Computed values

At the r²SCAN level, an O atom (bonded to 1 In and 2 Ga; 3.64 Å from the defect) at interstitial H (charge -1; as a hydroxyl; nearest metals Ga at 2.2 Å, Ga at 2.3 Å, Ga at 2.6 Å, Zn at 2.7 Å and Ga at 2.8 Å) in amorphous InGaZnO₄ cooled from the melt at 270 K/ps (remark: such values missed their lab check; a learned potential made the glass; metals trap two of the electrons, and in HSE06 such forms are almost never as stable as charge +1; includes a lasting rearrangement of the glass) shows a NQCC C_Q for ¹⁷O of 5.29 MHz and a quadrupole asymmetry parameter η of 0.32.
According to r²SCAN, interstitial Cr (Crᵢ) diffusion in alpha-quartz silica (path: the lowest for long-range travel along one line, charge 0) (remark: a rival form or path lies close; not checked against measurements) has a migration volume (positive if pressure raises the barrier) of -11.3 Å3.